Calculated properties

- Zr₉Si₁₅Ge₂C₂₂ (No. 8), far pair: GGA-PBEsol calculated occupied-unoccupied gap 0.000 eV
- BaHSI (P63mc), neutral O interstitial, 32-atom cell: HSE06 hybrid DFT largest atomic shift in the host crystal 0.682 Å